DFT results

In$_{2}$PdIrBa (space group #67) by SCAN+rVV10 -> D(E) averaged from about 0.4 eV below to about 0.4 eV above E$_{F}$ 0.530 states/eV per atom
Au$_{3}$Pt, (110) film, t$_{film}$ ≈ 8 Å, surface ∥ parent {100}_cubic, outermost Au → Ag by LDA -> D(E) averaged from about 0.2 eV below to about 0.2 eV above E$_{F}$ 0.397 states/eV per atom
PtPd2In (space group P4/mmm) by PET-OMat-S (machine-learned potential) -> arithmetic mean of the Voigt and Reuss shear moduli 43.37 GPa, Hill-averaged Young's modulus 119.1 GPa, C$_{11}$ 185.4 GPa, C$_{12}$ 144.4 GPa, C$_{13}$ 138.9 GPa, C$_{33}$ 187.2 GPa
Zr2Sn3S5Se5 (space group Cm), sheet, 1 layer by r2SCAN -> EA 5.85 eV
Zn$_{4}$Y$_{3}$Sr (space group #123), point defect Ba$_\text{Sr}$, substituted fraction x = 1/4 by WC (remark: doubtful: it includes the strain energy of another functional's geometry) -> substitution energy E$_{sub}$ 0.42 eV
Ti$_{2}$HfN$_{3}$ (space group #2) by HSE06 -> D(E) averaged from about 0.4 eV below to about 0.4 eV above E$_{F}$ 0.335 states/eV per atom
RbKBrI (space group P4/mmm), (110) surface, 10.4 Å film by LDA -> EA 2.10 eV
Rh$_{4}$Sc$_{4}$Y$_{5}$ (space group #87) by r2SCAN+rVV10+SOC (remark: doubtful: it includes the strain energy of another functional's geometry) -> E$_{f}$ -0.62 eV per atom
VNi5 (space group Cmmm), neutral V vacancy, 36-atom cell by r2SCAN -> mean outward NN displacement Δr around the defect -0.017 angstrom, largest displacement of a host atom 0.069 angstrom
CoRh(101) slab (space group #123), 10.5 Å thin film by BEEF-vdW -> work function 5.14 eV
Ni4Si (space group I4/m), (110) surface, 7.7 Å film by r2SCAN+rVV10 -> γ$_{surf}$ 3.01 J/m^2
InZn$_{3}$Ca$_{2}$ (space group #8), point defect Ga$_\text{In}$, substituted fraction x = 1/4 by optB88-vdW -> D(E) averaged from about 0.4 eV below to about 0.4 eV above E$_{F}$ 0.480 states/eV per atom
Ga$_{4}$ZnMn$_{5}$(101) slab (space group #123), 7.9 Å thin film by PBEsol -> γ$_{surf}$ 1.98 J/m^2
ZnCdS$_{2}$, (110) film, ~10 Å slab cut parallel to the {21-30} planes of the hexagonal parent structure by HISS -> computed VBM–CBM gap 3.23 eV
MoWTaSe$_{6}$ (space group #8), neutral point defect Mo$_\text{Se}$ (site 3 of 6), 27-atom cell, μ$_{i}$ = μ$_{i}$(pure element) by HSE06 (remark: doubtful: it includes the strain energy of another functional's geometry) -> ΔE$_{f}$ 4.11 eV
Al$_{5}$AgCo$_{4}$ (space group #123), point defect Cu$_\text{Ag}$, substituted fraction x = 1/4 by PBEsol -> substitution energy E$_{sub}$ -0.08 eV
Mo$_{6}$VTa (space group #123), point defect Hf$_\text{Ta}$, substituted fraction x = 1/4 by r2SCAN+SOC -> substitution energy E$_{sub}$ 0.44 eV
SnGe$_{13}$C$_{2}$ (space group #8), neutral point defect Vac$_\text{Ge}$ (site 13 of 13), 48-atom host supercell by rev-vdW-DF2 (remark: doubtful: a label or description may not fit the structure that was computed) -> D(E) averaged from about 0.4 eV below to about 0.4 eV above E$_{F}$ 0.184 states/eV per atom
NiZn$_{2}$MgO$_{4}$ (space group #65) by HSE06 -> aggregate shear-wave velocity V$_{S}$ 3.995 km s⁻¹, elastic-constant Debye temperature T$_{D}$ 626.0 K
SnIr$_{2}$ (space group #62) by PBEsol -> volume 15.9 A^3/atom
Ti$_{2}$STe$_{3}$ (space group #6) by r2SCAN+D3(BJ) -> lattice parameter along the a axis 6.358 angstrom, unit cell dimension b 3.674 angstrom, c-axis lattice parameter 6.551 angstrom
LaMgSr$_{4}$ (space group #38) by HSE06 -> D(E) averaged from about 0.4 eV below to about 0.4 eV above E$_{F}$ 1.166 states/eV per atom
Y$_{3}$SbO$_{6}$ (space group #148) by PBEsol -> volume 15.0 A^3/atom
Pb4SnSSe4 (space group C2/m) by HISS (remark: doubtful) -> m$_{e}$* 0.15 m_e
Cd$_{2}$Mg$_{2}$S$_{3}$Se (space group #8) by sX-LDA -> computed VBM–CBM gap 2.34 eV
GaTi$_{2}$C (space group #166), neutral point defect C$_\text{Ga}$, 64-atom host supercell by r2SCAN -> D(E) averaged from about 0.4 eV below to about 0.4 eV above E$_{F}$ 0.381 states/eV per atom
Al$_{6}$Fe$_{5}$ (space group #12), point defect Co$_\text{Fe}$ (8-fold site), substituted fraction x = 1/15 by PET-OMat-S (machine-learned potential) -> substitution energy E$_{sub}$ -0.65 eV
CuLaCaTe$_{3}$(010) slab (space group #11), 8.6 Å thin film by r2SCAN+rVV10 -> ionization energy 4.72 eV
KBr3 (space group P-1) by r2SCAN -> computed minimum direct band gap 1.816 eV
CuAg$_{2}$Au$_{5}$(100) slab (space group #139), 6.0 Å thin film by HISS -> D(E) averaged from about 0.2 eV below to about 0.2 eV above E$_{F}$ 0.271 states/eV per atom
CoScBN (space group #129) by LDA (remark: doubtful: it includes the strain energy of another functional's geometry) -> E$_{f}$ -1.35 eV per atom
Fe2Si3 (space group P-3m1), Ru substituting for Fe, 1 in 18 by r2SCAN+rVV10 -> substitution energy E$_{sub}$ -0.24 eV